Simulation summary

Crystal; Symmetry; Method; Mean atomic volume [Å3/atom]
intermetallic Co3Al; Fm-3m; EAM (force field); 12
KNaZn2P2 (potassium sodium zinc phosphide); P4mm; r2SCAN+D3(BJ); 20
Ti2InZn; P4/mmm; PET-OMat-S (machine-learned potential); 17
K2Li2ThO4 (potassium lithium thorium oxide); C2/m; HSE; 16